Computed values

[WC] tetragonal SnCdSb2 (I-42d): ΔE_f = 0.00 eV per atom
[PBEsol] tetragonal Al6Ni2Rh3Pt (I4mm): ΔE_f = -0.92 eV per atom
[PBEsol] monoclinic Pb6S2Te3Se (Cm): ΔE_f = -0.45 eV per atom
[r2SCAN+D3(BJ)] Mg6AuGa (I4/mmm): ΔE_f = -0.19 eV per atom
[PBEsol] TaRu5 (P-62m): ΔE_f = -0.09 eV per atom
[HSE06] HfIrGe (P63mc) (remark: doubtful: it includes the strain energy of another functional's geometry): ΔE_f = -0.89 eV per atom
[PBEsol] tetragonal GaInZrSc (P4mm): ΔE_f = -0.52 eV per atom
[MACE-MPA-0 (machine-learned potential)] orthorhombic Sn3Pt2IrRu3Ti3 (Imm2): ΔE_f = -0.56 eV per atom
[r2SCAN+SOC] AgNbSe3 (Cmcm) (remark: doubtful: it includes the strain energy of another functional's geometry): ΔE_f = -0.64 eV per atom
[rVV10] trigonal NiCo2Te6 (P-31m), nanosheet, 1 layer thick: ΔE_f = 0.02 eV per atom
[N12] Ta3NbGa2 (Amm2): ΔE_f = -0.19 eV per atom
[PBEsol] monoclinic GaAlSc6Y2N10 (C2): ΔE_f = -1.68 eV per atom
[HSE06] tetragonal IrMnBaAs2 (I-4m2) (remark: not the ground state; doubtful: it includes the strain energy of another functional's geometry): ΔE_f = -0.73 eV per atom
[PBEsol] In8Bi3P5 (C2): ΔE_f = 0.03 eV per atom
[LDA] trigonal Ga2Pd2ScY (P-3m1) (remark: doubtful: it includes the strain energy of another functional's geometry): ΔE_f = -0.90 eV per atom
[r2SCAN-L] orthorhombic Nb5Ta3Sc (Imm2) (remark: doubtful: it includes the strain energy of another functional's geometry): ΔE_f = 0.08 eV per atom
[PBEsol] hexagonal InNi2CoSb (P-6m2): ΔE_f = -0.08 eV per atom
[r2SCAN+SOC] triclinic Th2Rb3K5Se8 (P1) (remark: doubtful: it includes the strain energy of another functional's geometry): ΔE_f = -1.60 eV per atom
[LDA] trigonal Hf2VS6 (P-31m) (remark: doubtful: it includes the strain energy of another functional's geometry): ΔE_f = -1.58 eV per atom
[MACE-MPA-0 (machine-learned potential)] trigonal Ag2Y2Te3Se (P-3m1): ΔE_f = -0.99 eV per atom
[PET-OMAD-S (machine-learned potential)] orthorhombic Au3Zn3Rh4Y6 (Amm2): ΔE_f = -0.71 eV per atom
[LAK] tetragonal Sn2Sc2Mg (P4/mbm): ΔE_f = -0.40 eV per atom
[r2SCAN+rVV10+SOC] rhombohedral Zn5SSe3Te (R3m) (remark: doubtful: it includes the strain energy of another functional's geometry): ΔE_f = -0.77 eV per atom
[r2SCAN-L] tetragonal ZnScY2 (P4mm) (remark: doubtful: it includes the strain energy of another functional's geometry): ΔE_f = -0.16 eV per atom